Relaxed structures from a DFT study of these cases:
- an O vacancy with 2 N in place of 2 O beside it near the interface of orthorhombic Hf0.5Zr0.5O2(100) on amorphous Al2O3
- an O vacancy near the interface of orthorhombic Hf0.5Zr0.5O2(100) on amorphous Al2O3

They can include metastable forms and reference structures, such as a clean host or a free molecule. Learned potentials proposed many of the starting structures, and made any amorphous part.

A periodic cell (Al54Hf25N2O178Zr25, charge -2), relaxed in r2SCAN:
284
Lattice="11.3069 0 0 0.0483 11.343 0 0 0 24.4208" pbc="T T T"
O 7.125 3.969 0.045
O 6.213 1.602 0.082
O 3.628 8.184 0.109
O 7.53 8.697 0.119
O 4.497 10.78 0.096
O 1.393 3.413 0.156
O 4.704 4.485 0.211
O 8.634 6.121 0.156
O 10.093 10.079 0.384
O 8.986 2.177 0.486
O 11.14 6.449 0.514
O 1.827 10.991 0.514
Zr 6.435 11.109 0.951
Zr 1.925 1.658 1.138
Zr 4.156 6.394 1.056
Zr 8.88 4.257 1.154
Zr 11.114 8.318 1.235
Hf 1.09 5.072 1.422
Hf 9.887 0.621 1.547
Hf 5.558 3.052 1.455
Hf 7.561 7.215 1.506
Hf 3.269 9.737 1.462
O 3.804 1.831 1.781
O 8.184 10.953 1.951
O 10.67 4.032 2.057
O 1.568 8.598 2.057
O 5.949 6.151 2.216
O 9.458 7.923 2.413
O 0.43 1.139 2.489
O 2.815 5.641 2.525
O 5.11 10.215 2.461
O 7.329 3.413 2.556
O 6.08 1.224 2.688
O 3.889 7.999 2.712
O 1.649 3.401 2.775
O 8.389 5.674 2.789
O 10.588 10.277 2.849
O 0.392 6.406 3.087
O 7.113 8.542 3.092
O 2.662 10.947 3.105
O 9.409 1.766 3.205
O 4.891 3.936 3.21
Zr 4.368 0.652 3.726
Zr 8.824 9.662 3.716
Zr 11.167 2.897 3.788
Zr 2.137 7.437 3.791
Zr 6.61 5.135 3.875
Hf 7.575 1.852 4.078
Hf 3.09 4.092 4.12
Hf 9.903 6.372 4.082
Hf 5.347 8.666 4.084
Hf 0.82 10.905 4.096
O 3.183 2.027 4.601
O 10.017 4.34 4.644
O 0.954 8.864 4.626
O 7.725 11.124 4.593
O 5.456 6.623 4.678
O 0.158 1.287 5.121
O 2.429 5.833 5.127
O 9.233 8.102 5.084
O 4.704 10.402 5.1
O 6.953 3.539 5.184
O 3.568 8.141 5.343
O 5.82 1.314 5.358
O 1.33 3.559 5.404
O 8.118 5.836 5.372
O 10.382 10.379 5.415
O 8.856 2.025 5.815
O 4.362 4.294 5.83
O 11.147 6.565 5.802
O 6.645 8.855 5.778
O 2.101 11.09 5.808
Zr 1.967 1.797 6.421
Zr 8.764 4.09 6.43
Zr 4.247 6.381 6.41
Zr 11.023 8.643 6.41
Zr 6.532 10.915 6.393
Hf 10.002 0.623 6.729
Hf 0.986 5.151 6.747
Hf 7.785 7.427 6.718
Hf 3.279 9.71 6.727
Hf 5.513 2.884 6.758
O 6.109 6.241 7.226
O 3.806 1.715 7.261
O 10.604 3.976 7.284
O 1.56 8.579 7.268
O 8.349 10.818 7.261
O 0.477 1.121 7.728
O 2.762 5.67 7.717
O 5.067 10.217 7.75
O 7.284 3.414 7.764
O 9.555 7.947 7.752
O 3.94 7.959 7.929
O 6.169 1.165 8.023
O 8.476 5.678 7.987
O 10.678 10.213 8.014
O 1.637 3.405 8.06
O 0.391 6.28 8.448
O 7.192 8.521 8.415
O 9.412 1.761 8.476
O 4.911 3.973 8.492
O 2.694 10.805 8.462
Zr 6.648 5.161 9.036
Zr 2.16 7.403 9.003
Zr 4.415 0.59 9.054
Zr 11.137 2.863 9.068
Zr 8.873 9.723 9.082
Hf 0.857 10.806 9.324
Hf 7.626 1.838 9.443
Hf 3.123 4.017 9.416
Hf 9.905 6.394 9.372
Hf 5.407 8.609 9.373
O 5.407 6.559 9.8
O 3.183 1.96 9.908
O 0.901 8.786 9.895
O 7.681 11.139 9.891
O 10.078 4.352 9.987
O 0.198 1.195 10.292
O 2.432 5.753 10.258
O 7.043 3.589 10.359
O 9.285 8.114 10.406
O 4.758 10.358 10.402
O 8.098 5.868 10.545
O 3.538 8.121 10.523
O 10.301 10.445 10.626
O 5.73 1.384 10.732
O 1.324 3.483 10.736
O 6.725 8.85 11.002
O 8.901 2.006 11.165
O 4.351 4.21 11.23
O 11.106 6.584 11.195
O 2.091 10.907 11.156
Zr 1.885 1.527 11.536
Zr 4.121 6.378 11.627
Zr 8.654 4.156 11.676
Zr 11.052 8.745 11.668
Zr 6.485 10.886 11.736
Hf 0.833 5.059 11.918
Hf 7.832 7.404 11.959
Hf 3.555 9.557 12.101
Hf 10.011 0.593 12.199
Hf 5.317 2.76 12.246
O 6.004 6.616 12.357
O 10.494 4.084 12.67
O 8.45 10.689 12.723
O 3.429 1.955 12.753
O 2.384 5.878 12.779
O 0.404 1.626 12.941
O 1.375 8.473 12.868
O 7.119 3.365 12.991
O 8.412 5.7 13.131
O 9.627 8.094 13.133
O 11.128 10.374 13.104
N 3.894 7.811 13.198
O 6.088 0.877 13.27
O 7.29 8.332 13.748
O 9.449 1.941 13.933
O 2.932 10.418 13.898
Al 10.999 2.951 13.979
O 1.396 3.83 13.98
Al 2.219 7.211 14.012
Al 5.604 7.65 13.974
Al 8.628 9.498 14.079
Al 2.898 2.821 14.219
O 4.418 3.727 14.187
Al 1.23 9.881 14.159
Al 7.921 2.66 14.376
O 0.302 6.365 14.5
Al 7.721 5.649 14.747
Al 10.156 7.327 14.713
O 5.986 5.947 14.811
Al 6.345 0.285 14.901
Al 4.488 5.126 15.222
Al 4.115 9.903 15.182
O 1.7 8.421 15.313
O 7.774 10.542 15.296
O 8.13 4.072 15.438
Al 0.985 4.979 15.409
O 2.789 5.806 15.394
O 10.015 9.017 15.402
O 6.988 1.776 15.528
O 2.375 1.913 15.517
N 5.141 8.462 15.518
O 10.831 3.856 15.622
O 0.756 10.92 15.609
O 8.89 6.594 15.736
O 4.964 0.005 15.89
Al 1.773 0.717 16.541
Al 10.998 9.932 16.569
Al 9.399 3.96 16.68
O 3.076 10.133 16.671
O 4.455 4.859 16.985
Al 6.064 8.162 17.008
Al 2.227 8.657 16.982
Al 8.197 10.28 16.987
Al 7.344 1.974 17.212
O 1.181 5.241 17.241
O 9.102 2.298 17.293
O 7.84 8.622 17.388
Al 2.942 5.689 17.455
O 6.649 6.453 17.479
O 9.811 10.871 17.454
Al 4.367 11.073 17.583
O 0.52 1.275 17.744
Al 8.532 6.879 17.659
O 7.31 0.287 17.792
O 3.086 7.406 17.826
O 0.699 9.154 17.817
Al 5.954 4.852 17.924
O 2.892 0.801 17.956
O 6.476 3.208 17.954
O 8.987 5.066 17.995
O 5.319 9.469 17.98
Al 10.154 1.166 18.184
O 10.317 7.14 18.275
Al 0.222 5.856 18.6
O 5.099 0.33 19.084
Al 1.662 1.118 19.198
O 3.114 5.364 19.307
Al 11.338 8.332 19.308
Al 6.912 0.106 19.508
O 1.201 7 19.521
O 5.86 4.941 19.694
O 7.987 6.807 19.745
Al 5.001 9.23 19.654
O 10.211 2.094 19.752
O 1.669 2.869 19.755
O 10.851 4.737 19.783
Al 3.052 7.248 19.768
O 4.99 7.49 19.895
O 3.222 9.22 19.884
Al 9.045 5.149 19.954
O 0.542 11.198 20.012
O 8.773 0.159 20.07
Al 3.057 3.9 20.241
O 9.83 8.905 20.153
O 8.144 3.701 20.323
Al 6.309 6.466 20.342
O 6.833 1.636 20.403
O 4.451 2.851 20.351
Al 0.072 3.203 20.411
O 6.431 10.012 20.392
Al 4.429 1.103 20.488
Al 6.292 3.377 20.463
O 2.751 0.572 20.573
Al 8.618 1.97 20.637
Al 10.259 10.592 20.677
Al 2.047 10.258 20.772
O 0.822 8.949 20.987
Al 8.91 7.696 21.151
O 9.331 5.993 21.578
O 3.042 7.177 21.817
O 2.521 4.303 21.941
O 5.006 0.313 21.996
O 0.214 2.759 22.12
O 6.42 6.265 22.084
O 7.759 8.707 22.058
Al 6.324 10.317 22.13
O 6.243 3.53 22.281
O 8.754 2.067 22.407
O 0.476 6.35 22.449
Al 0.283 8.109 22.418
O 2.782 10.103 22.441
O 10.305 10.572 22.428
O 5.303 8.906 22.568
Al 2.137 5.905 22.652
Al 3.598 8.56 22.806
Al 1.793 2.986 22.911
O 9.882 7.988 22.916
Al 3.637 0.146 23.123
Al 6.599 7.789 23.118
Al 10.068 6.002 23.298
O 2.738 1.614 23.394
Al 7.3 2.5 23.386
Al 10.193 2.47 23.427
Al 6.061 4.986 23.402
Al 8.86 9.585 23.417
O 7.452 10.883 23.392
O 10.044 4.225 23.774
O 0.83 8.934 23.837
Al 0.264 10.678 23.827
O 11.157 1.101 24.233
O 5.931 6.693 24.337
O 2.429 5.841 24.38

A periodic cell (Al54Hf25N2O178Zr25, charge -1, net moment 1 μB), relaxed in r2SCAN:
284
Lattice="11.3069 0 0 0.0483 11.343 0 0 0 24.4208" pbc="T T T"
O 6.213 1.606 0.09
O 7.118 3.98 0.056
O 3.623 8.197 0.102
O 7.511 8.722 0.118
O 4.494 10.786 0.095
O 1.397 3.426 0.166
O 4.698 4.494 0.212
O 8.626 6.138 0.152
O 10.083 10.099 0.373
O 8.97 2.187 0.471
O 11.133 6.464 0.514
O 1.823 11.003 0.512
Zr 6.432 11.109 0.946
Zr 4.15 6.403 1.049
Zr 1.922 1.667 1.139
Zr 8.876 4.273 1.149
Zr 11.105 8.339 1.223
Hf 1.083 5.084 1.42
Hf 9.88 0.634 1.54
Hf 5.553 3.057 1.454
Hf 7.552 7.229 1.498
Hf 3.261 9.744 1.457
O 3.799 1.835 1.79
O 8.181 10.962 1.954
O 10.664 4.036 2.056
O 1.56 8.602 2.051
O 5.943 6.164 2.216
O 9.453 7.934 2.408
O 0.423 1.147 2.488
O 2.811 5.647 2.522
O 5.102 10.221 2.462
O 7.325 3.42 2.558
O 6.075 1.227 2.693
O 3.882 8.006 2.71
O 1.644 3.406 2.778
O 8.384 5.685 2.784
O 10.588 10.283 2.839
O 0.387 6.405 3.093
O 7.108 8.55 3.095
O 2.656 10.951 3.108
O 9.403 1.773 3.203
O 4.888 3.943 3.212
Zr 4.364 0.655 3.721
Zr 8.821 9.671 3.706
Zr 11.161 2.903 3.783
Zr 2.131 7.44 3.782
Zr 6.606 5.14 3.865
Hf 7.569 1.857 4.072
Hf 3.086 4.095 4.113
Hf 9.896 6.38 4.073
Hf 5.34 8.67 4.079
Hf 0.815 10.911 4.089
O 3.182 2.03 4.61
O 10.012 4.348 4.644
O 0.947 8.869 4.623
O 7.72 11.127 4.601
O 5.45 6.627 4.678
O 0.156 1.29 5.123
O 2.424 5.835 5.123
O 9.228 8.107 5.082
O 4.699 10.404 5.107
O 6.948 3.544 5.183
O 3.561 8.144 5.344
O 5.816 1.316 5.363
O 1.325 3.56 5.403
O 8.111 5.843 5.369
O 10.373 10.385 5.409
O 8.854 2.03 5.814
O 4.357 4.295 5.833
O 11.141 6.571 5.803
O 6.636 8.858 5.786
O 2.094 11.09 5.816
Zr 1.966 1.798 6.414
Zr 8.762 4.095 6.417
Zr 4.244 6.38 6.4
Zr 11.021 8.645 6.394
Zr 6.529 10.915 6.385
Hf 10.001 0.629 6.719
Hf 0.979 5.151 6.731
Hf 7.78 7.43 6.71
Hf 3.274 9.709 6.723
Hf 5.509 2.887 6.75
O 6.106 6.25 7.227
O 3.804 1.714 7.276
O 10.602 3.974 7.283
O 1.555 8.58 7.266
O 8.344 10.824 7.272
O 0.476 1.117 7.732
O 2.753 5.667 7.707
O 7.282 3.414 7.758
O 9.549 7.954 7.754
O 5.065 10.212 7.768
O 3.932 7.955 7.932
O 6.166 1.162 8.03
O 8.477 5.68 7.982
O 10.676 10.212 8.005
O 1.638 3.397 8.057
O 0.386 6.273 8.447
O 7.189 8.525 8.428
O 9.415 1.765 8.473
O 4.914 3.981 8.492
O 2.697 10.804 8.477
Zr 4.413 0.587 9.049
Zr 6.652 5.165 9.023
Zr 2.143 7.389 8.987
Zr 11.132 2.87 9.059
Zr 8.885 9.714 9.061
Hf 0.846 10.814 9.309
Hf 7.627 1.855 9.424
Hf 3.121 4.015 9.397
Hf 9.902 6.396 9.369
Hf 5.392 8.606 9.359
O 5.408 6.566 9.8
O 3.206 1.961 9.927
O 0.899 8.789 9.889
O 7.704 11.148 9.911
O 10.08 4.359 9.99
O 2.444 5.739 10.248
O 0.186 1.2 10.301
O 7.056 3.595 10.341
O 9.282 8.12 10.408
O 8.101 5.869 10.538
O 3.514 8.102 10.515
O 4.744 10.353 10.452
O 10.309 10.44 10.62
O 5.766 1.371 10.742
O 1.325 3.482 10.729
O 6.708 8.856 11.012
O 8.902 2.005 11.162
O 4.364 4.195 11.24
O 11.115 6.603 11.199
O 2.057 10.908 11.163
Zr 1.884 1.542 11.524
Zr 4.141 6.361 11.617
Zr 8.648 4.149 11.667
Zr 11.056 8.759 11.659
Zr 6.55 10.864 11.678
Hf 0.836 5.064 11.912
Hf 7.846 7.396 11.955
Hf 3.437 9.505 12.061
Hf 10.043 0.616 12.183
Hf 5.291 2.735 12.256
O 6.02 6.601 12.354
O 10.485 4.092 12.658
O 2.382 5.928 12.75
O 8.471 10.716 12.7
O 3.406 1.955 12.776
O 1.479 8.554 12.801
O 0.427 1.642 12.947
O 7.113 3.292 12.981
O 8.391 5.692 13.129
O 9.631 8.101 13.129
O 11.146 10.377 13.109
N 3.937 7.823 13.183
O 5.965 0.707 13.269
O 7.274 8.393 13.691
O 9.474 1.94 13.928
O 1.385 3.892 13.924
O 2.999 10.435 13.902
Al 11.008 2.973 13.973
Al 2.249 7.229 14.006
Al 5.631 7.629 13.972
Al 8.637 9.524 14.064
Al 2.873 2.871 14.207
O 4.413 3.74 14.18
Al 1.268 9.936 14.163
Al 7.955 2.664 14.377
O 0.313 6.409 14.492
Al 10.16 7.356 14.722
Al 7.735 5.642 14.762
O 5.996 5.949 14.816
Al 6.328 0.278 14.929
Al 4.49 5.133 15.224
O 1.72 8.459 15.283
Al 4.086 9.894 15.251
O 7.769 10.548 15.281
O 8.159 4.067 15.439
Al 0.987 5.009 15.398
O 2.795 5.83 15.364
O 10.026 9.05 15.384
O 6.982 1.782 15.49
O 2.279 2.06 15.541
N 5.201 8.511 15.482
O 10.844 3.871 15.615
O 0.787 10.967 15.615
O 8.886 6.62 15.724
O 4.929 0.022 15.9
Al 1.675 0.86 16.555
Al 10.998 9.974 16.555
Al 9.42 3.942 16.701
O 3.1 10.073 16.728
O 4.444 4.871 16.982
Al 6.074 8.183 17.005
Al 2.196 8.643 16.99
Al 8.193 10.287 16.975
Al 7.334 1.987 17.184
O 1.181 5.269 17.228
O 9.087 2.292 17.32
O 7.846 8.629 17.379
O 9.799 10.882 17.432
Al 2.94 5.691 17.475
O 6.644 6.464 17.47
Al 4.329 11.089 17.595
Al 8.53 6.889 17.661
O 7.278 0.295 17.752
O 0.447 1.322 17.781
O 3.091 7.407 17.816
O 0.674 9.162 17.798
O 2.835 0.817 17.923
O 6.462 3.224 17.91
Al 5.948 4.864 17.921
O 8.999 5.076 17.987
O 5.339 9.487 17.984
Al 10.084 1.139 18.284
O 10.309 7.157 18.271
Al 0.219 5.881 18.593
O 5.073 0.366 19.073
Al 1.631 1.143 19.202
O 3.109 5.38 19.314
Al 11.321 8.352 19.299
Al 6.888 0.14 19.469
O 1.202 7.032 19.502
O 5.849 4.944 19.689
O 7.982 6.816 19.738
Al 5.013 9.238 19.655
O 10.221 2.164 19.792
O 1.675 2.895 19.758
O 10.859 4.78 19.792
Al 3.052 7.268 19.77
O 8.835 0.222 19.938
O 4.992 7.499 19.893
O 3.229 9.236 19.883
Al 9.047 5.17 19.954
O 0.529 11.212 19.999
O 9.812 8.926 20.146
O 8.127 3.736 20.323
Al 3.064 3.918 20.251
Al 6.306 6.467 20.34
O 6.85 1.648 20.392
O 4.453 2.864 20.366
Al 0.091 3.254 20.431
O 6.442 10.052 20.38
Al 4.409 1.118 20.492
Al 6.287 3.39 20.484
O 2.735 0.587 20.558
Al 8.625 2.02 20.632
Al 10.258 10.607 20.665
Al 2.044 10.271 20.763
O 0.807 8.971 20.977
Al 8.9 7.712 21.148
O 9.323 6.013 21.58
O 3.03 7.199 21.809
O 2.529 4.325 21.948
O 4.994 0.328 21.992
O 0.23 2.792 22.134
O 6.41 6.271 22.082
O 7.746 8.719 22.053
Al 6.315 10.34 22.122
O 6.251 3.529 22.295
O 8.76 2.079 22.399
O 0.469 6.367 22.445
Al 0.276 8.125 22.409
O 2.772 10.123 22.434
O 10.281 10.6 22.414
O 5.294 8.923 22.55
Al 2.131 5.926 22.651
Al 3.589 8.579 22.799
Al 1.806 3.009 22.922
O 9.875 8.01 22.912
Al 3.631 0.158 23.128
Al 6.584 7.802 23.11
Al 10.061 6.019 23.296
O 2.742 1.631 23.4
Al 7.318 2.502 23.406
Al 10.198 2.487 23.419
Al 6.058 4.992 23.404
Al 8.848 9.602 23.408
O 7.446 10.902 23.381
O 10.038 4.241 23.775
O 0.821 8.956 23.827
Al 0.253 10.698 23.816
O 11.154 1.117 24.232
O 5.925 6.706 24.335
O 2.42 5.857 24.378

A periodic cell (Al54Hf25N2O178Zr25), relaxed in r2SCAN:
284
Lattice="11.3069 0 0 0.0483 11.343 0 0 0 24.4208" pbc="T T T"
O 6.213 1.586 0.111
O 7.108 3.967 0.084
O 3.621 8.186 0.108
O 7.495 8.713 0.121
O 4.488 10.772 0.102
O 1.388 3.413 0.173
O 4.69 4.479 0.228
O 8.618 6.129 0.155
O 10.072 10.09 0.375
O 8.947 2.174 0.465
O 11.125 6.449 0.523
O 1.813 10.992 0.523
Zr 6.427 11.085 0.945
Zr 1.917 1.655 1.144
Zr 4.144 6.39 1.052
Zr 8.871 4.269 1.151
Zr 11.098 8.329 1.219
Hf 1.079 5.072 1.423
Hf 9.872 0.624 1.542
Hf 5.548 3.042 1.465
Hf 7.544 7.224 1.498
Hf 3.252 9.733 1.46
O 3.793 1.821 1.807
O 8.173 10.951 1.964
O 10.658 4.021 2.061
O 1.551 8.591 2.054
O 5.935 6.165 2.224
O 9.446 7.928 2.413
O 0.414 1.141 2.496
O 2.804 5.639 2.531
O 5.093 10.212 2.475
O 7.32 3.412 2.578
O 6.069 1.218 2.713
O 3.873 7.999 2.719
O 1.639 3.396 2.786
O 8.377 5.678 2.787
O 10.584 10.277 2.839
O 0.38 6.394 3.101
O 7.101 8.542 3.106
O 2.65 10.943 3.119
O 9.393 1.762 3.209
O 4.884 3.938 3.223
Zr 4.356 0.647 3.725
Zr 8.812 9.67 3.701
Zr 11.15 2.899 3.783
Zr 2.122 7.433 3.781
Zr 6.601 5.133 3.864
Hf 7.56 1.854 4.081
Hf 3.079 4.092 4.114
Hf 9.885 6.382 4.068
Hf 5.33 8.666 4.08
Hf 0.806 10.91 4.087
O 3.182 2.025 4.628
O 0.94 8.869 4.624
O 7.71 11.12 4.614
O 10.004 4.348 4.651
O 5.443 6.622 4.688
O 0.154 1.288 5.133
O 2.421 5.833 5.131
O 9.219 8.109 5.088
O 4.693 10.402 5.127
O 6.938 3.544 5.204
O 5.815 1.312 5.392
O 1.317 3.558 5.405
O 8.102 5.846 5.374
O 3.552 8.144 5.353
O 10.364 10.387 5.405
O 8.851 2.034 5.82
O 4.346 4.289 5.846
O 11.135 6.576 5.802
O 6.621 8.857 5.803
O 2.087 11.087 5.832
Zr 1.968 1.797 6.411
Zr 8.754 4.098 6.414
Zr 4.24 6.378 6.396
Zr 11.018 8.648 6.378
Zr 6.527 10.909 6.391
Hf 10.002 0.635 6.711
Hf 0.968 5.155 6.716
Hf 7.775 7.432 6.71
Hf 3.275 9.712 6.724
Hf 5.501 2.888 6.765
O 6.102 6.259 7.239
O 3.8 1.71 7.307
O 10.596 3.985 7.283
O 1.552 8.59 7.265
O 8.344 10.829 7.274
O 0.476 1.116 7.745
O 2.743 5.665 7.716
O 7.28 3.417 7.787
O 9.546 7.957 7.756
O 5.064 10.217 7.807
O 3.929 7.958 7.938
O 8.467 5.687 7.985
O 10.684 10.212 7.994
O 6.151 1.169 8.085
O 1.629 3.394 8.051
O 0.377 6.277 8.445
O 7.187 8.541 8.448
O 9.416 1.779 8.468
O 4.909 4.015 8.49
O 2.71 10.808 8.509
Zr 11.12 2.88 9.048
Zr 6.643 5.181 9.023
Zr 2.122 7.41 8.975
Zr 8.912 9.707 9.034
Zr 4.402 0.587 9.082
Hf 0.836 10.838 9.305
Hf 7.631 1.882 9.428
Hf 3.093 4.075 9.351
Hf 9.896 6.395 9.365
Hf 5.377 8.626 9.351
O 5.414 6.607 9.803
O 0.897 8.808 9.892
O 7.794 11.184 9.901
O 3.277 2.023 9.954
O 10.056 4.354 9.981
O 0.192 1.226 10.317
O 2.429 5.778 10.25
O 6.987 3.601 10.386
O 9.278 8.123 10.417
O 8.102 5.855 10.541
O 3.486 8.142 10.509
O 4.767 10.351 10.564
O 10.332 10.446 10.613
O 1.34 3.514 10.721
O 5.831 1.341 10.842
O 6.714 8.864 11.039
O 8.919 2.018 11.158
O 4.353 4.307 11.186
O 11.118 6.607 11.195
O 2.048 10.953 11.155
Zr 1.913 1.591 11.513
Zr 4.153 6.434 11.6
Zr 6.681 10.818 11.626
Zr 8.669 4.129 11.666
Zr 11.046 8.764 11.651
Hf 0.872 5.098 11.92
Hf 7.867 7.363 11.97
Hf 5.275 2.883 12.132
Hf 3.334 9.517 12.075
Hf 10.1 0.637 12.176
O 6.026 6.601 12.362
O 10.518 4.101 12.642
O 3.479 1.977 12.743
O 2.427 5.98 12.744
O 8.531 10.728 12.714
O 1.513 8.577 12.763
O 0.481 1.65 12.954
O 7.104 3.18 12.959
O 8.376 5.647 13.128
O 9.661 8.073 13.135
O 11.165 10.376 13.111
N 3.99 7.912 13.171
O 5.806 11.251 13.34
O 7.317 8.371 13.692
O 9.518 1.945 13.894
O 1.428 3.903 13.91
O 2.994 10.454 13.911
Al 11.043 2.989 13.964
Al 2.285 7.237 14.027
Al 5.671 7.635 13.994
O 4.435 3.782 14.126
Al 8.692 9.499 14.074
Al 2.919 2.87 14.192
Al 1.266 9.957 14.194
Al 7.977 2.611 14.354
O 0.349 6.4 14.47
Al 10.192 7.33 14.736
Al 7.746 5.612 14.776
O 6.012 5.957 14.822
Al 6.341 0.059 14.97
Al 4.502 5.139 15.221
O 2.822 5.859 15.339
O 1.736 8.466 15.272
Al 4.095 9.914 15.269
O 7.854 10.464 15.332
O 6.99 1.638 15.368
O 8.155 4.014 15.414
Al 1.018 5.007 15.395
O 10.093 9.017 15.386
O 2.311 2.061 15.523
N 5.247 8.549 15.483
O 10.86 3.873 15.6
O 0.794 10.977 15.636
O 8.912 6.582 15.72
O 4.937 0.018 15.97
Al 1.676 0.891 16.559
Al 11.028 9.955 16.577
Al 9.42 3.904 16.687
O 3.108 10.042 16.743
O 4.441 4.85 16.971
Al 6.082 8.164 17.022
Al 2.213 8.613 16.997
Al 8.232 10.234 17.032
Al 7.324 1.917 17.086
O 1.209 5.255 17.222
O 9.083 2.238 17.26
O 7.862 8.582 17.413
Al 2.96 5.667 17.512
O 6.649 6.43 17.458
O 9.83 10.843 17.472
Al 4.319 11.062 17.627
O 7.286 0.256 17.742
Al 8.535 6.848 17.68
O 0.446 1.342 17.78
O 6.472 3.189 17.762
O 3.112 7.384 17.823
O 0.695 9.124 17.805
O 2.823 0.798 17.927
Al 5.964 4.816 17.893
O 9.005 5.034 17.979
O 5.345 9.456 18.01
Al 10.083 1.13 18.276
O 10.318 7.124 18.275
Al 0.232 5.853 18.593
O 5.074 0.363 19.079
Al 1.626 1.126 19.209
O 3.123 5.356 19.333
Al 11.329 8.322 19.307
Al 6.88 0.133 19.464
O 1.214 7.003 19.504
O 5.872 4.886 19.661
O 7.987 6.777 19.732
Al 5.027 9.198 19.679
O 10.209 2.156 19.778
O 1.676 2.876 19.769
O 10.864 4.76 19.792
Al 3.06 7.248 19.79
O 8.828 0.206 19.941
O 5 7.458 19.902
O 3.242 9.21 19.902
Al 9.054 5.142 19.96
O 0.525 11.194 19.993
O 9.815 8.901 20.145
O 8.124 3.718 20.336
Al 3.062 3.895 20.27
Al 6.309 6.414 20.33
O 6.845 1.638 20.39
O 4.454 2.848 20.397
Al 0.087 3.232 20.431
O 6.444 10.045 20.387
Al 4.408 1.101 20.503
Al 6.286 3.368 20.535
O 2.734 0.567 20.56
Al 8.62 1.999 20.633
Al 10.252 10.588 20.66
Al 2.046 10.251 20.766
O 0.811 8.948 20.976
Al 8.897 7.689 21.145
O 9.325 5.995 21.582
O 3.031 7.18 21.818
O 4.989 0.315 22.002
O 2.523 4.31 21.96
O 0.224 2.774 22.135
O 6.403 6.236 22.078
O 7.744 8.692 22.053
Al 6.309 10.331 22.126
O 6.259 3.502 22.33
O 8.762 2.057 22.4
Al 0.27 8.114 22.413
O 2.764 10.109 22.443
O 10.282 10.579 22.411
O 0.466 6.356 22.453
O 5.289 8.907 22.544
Al 2.125 5.912 22.658
Al 3.585 8.566 22.803
Al 1.799 2.994 22.929
O 9.872 7.994 22.923
Al 3.624 0.145 23.134
Al 6.575 7.778 23.1
Al 10.058 6.008 23.298
O 2.734 1.616 23.411
Al 7.342 2.477 23.444
Al 10.196 2.475 23.416
Al 6.055 4.971 23.419
Al 8.842 9.584 23.406
O 7.443 10.887 23.383
O 10.03 4.228 23.78
O 0.816 8.946 23.831
Al 0.244 10.687 23.817
O 11.143 1.107 24.239
O 5.92 6.687 24.334
O 2.414 5.846 24.387
